{"compound": "Ag₂HF₃", "space_group": "P-1", "method": "DFT-r2SCAN", "volume [Å3/atom]": 12.6}
{"compound": "Tc₂Os₇C", "space_group": "P-6m2", "method": "DFT-r2SCAN", "ρ_calc [g cm⁻³]": 19.39, "E_hull (compound itself excluded from the hull) [meV/atom]": 49, "atomization energy per atom [eV atom⁻¹]": 7.71, "total density of states (TDOS) at E_F [per eV per atom]": 0.54}
{"compound": "Na₂MgH₄", "space_group": "Cmce", "method": "r2SCAN+rVV10", "calculated VBM–CBM gap [eV]": 4.07}
{"compound": "Rh₄ZnB₃", "space_group": "Pmmm", "method": "r2SCAN, from the Fermi surface", "direction-averaged plasma frequency [eV]": 4.80}
{"compound": "KAgV₂O₆", "space_group": "C2/c", "method": "r2SCAN+rVV10", "volume [Å3/atom]": 14.7}
{"compound": "InAlO₂", "space_group": "R32", "method": "DFT-r2SCAN", "calculated VBM–CBM gap [eV]": 1.22}
{"compound": "YNiIr3Zn", "space_group": "P-6m2", "method": "DFT-r2SCAN", "ρ_calc [g cm⁻³]": 13.52, "E_hull (compound itself excluded from the hull) [meV/atom]": 93, "atomization energy per atom [eV atom⁻¹]": 5.71, "total density of states (TDOS) at E_F [per eV per atom]": 0.73}
{"compound": "ThSnAs", "space_group": "P4/nmm", "method": "DFT-r2SCAN", "lowest principal resistivity ρ_min at 300 K (phonon scattering only) [μΩ-cm]": 31.48, "resistivity anisotropy ρ_max/ρ_min": 1.03, "electrical resistivity due to phonon scattering at 77 K, calculated with Ziman's formula and the r2SCAN functional [μΩ-cm]": 6.46, "r2SCAN relative temperature coefficient of the electron-phonon resistivity, d(ln ρ)/dT, at 300 K [% per K]": 0.35, "Drude momentum relaxation time at T = 300 K calculated with r²SCAN [fs]": 6.2, "r2SCAN plasma frequency [eV]": 4.96}
{"compound": "Sr₂ZnP₂", "space_group": "Pmmn", "method": "DFT-r2SCAN", "clamped-ion dielectric constant ε_∞ for polaron modeling": 8.23, "static relative permittivity ε_s entering the polaron model": 18.1}
{"compound": "Pd₃Sb₄S₄", "space_group": "R3", "method": "r2SCAN+rVV10", "ρ_calc [g cm⁻³]": 6.79, "atomization energy per atom [eV atom⁻¹]": 3.71, "total density of states (TDOS) at E_F [per eV per atom]": 0.232}
{"compound": "SrSn2As2", "space_group": "R-3m", "system": "temperature: 600, doping: 20", "method": "DFT-r2SCAN", "Fermi surface complexity factor at 600 K for an electron concentration of 10²⁰ cm⁻³": 9.6, "thermoelectric power factor (PF) anisotropy ratio, best/worst axis, with electron doping optimized for the best axis (T = 600 K)": 3.5, "complexity factor N_v*K* at a hole doping level of 10²⁰ cm⁻³ and T = 600 K": 2.0, "p-type power factor anisotropy at 600 K (best-axis peak over worst-axis value at the same doping)": 2.0, "dual-sign Seebeck coefficient at 600 K [μV K⁻¹]": 0}
{"compound": "CsGaSn₅", "space_group": "I-4m2", "method": "DFT-PBE", "net magnetization [μB per atom]": 0.00}
{"compound": "BaNb₂O₆ (barium metaniobate)", "space_group": "Pbcn", "system": "gap: G0W0", "method": "the Bethe-Salpeter equation (on r2SCAN's bands, from G0W0's gap)", "calculated first bright exciton energy (based on the G0W0 gap) [eV]": 4.69}
{"compound": "Sc₂PtAu", "space_group": "P4/mmm", "method": "DFT-r2SCAN", "ρ_calc [g cm⁻³]": 10.79, "E_hull (compound itself excluded from the hull) [meV/atom]": 10, "atomization energy per atom [eV atom⁻¹]": 5.37, "total density of states (TDOS) at E_F [per eV per atom]": 0.59}
{"compound": "Pb₂Ta₃S₆", "space_group": "P-3m1", "method": "DFT-r2SCAN", "rms electron velocity at the Fermi level [10⁵ m/s]": 5.97, "average in-plane plasma frequency (r2SCAN) [eV]": 5.15}
{"compound": "Pt4In4Al", "space_group": "R-3m", "method": "DFT-r2SCAN", "net magnetization [μB per atom]": 0.00}